Calculated properties

lone Cu adatom on Cu(111) strained biaxially by −3%
functional: r2SCAN+rVV10
nearest-neighbor Cu distance at the saddle point of the minimum-barrier hop: 2.30 Å
saddle-point height over the outermost atom of the clean surface, lowest-energy hopping path: 1.82 Å
QTAIM (Bader) charge at the saddle point of the lowest-barrier hop: 0.09 e
adatom local spin magnetic moment, magnitude, by Hirshfeld analysis at the saddle of the minimum-barrier hop: 0.00 Bohr magnetons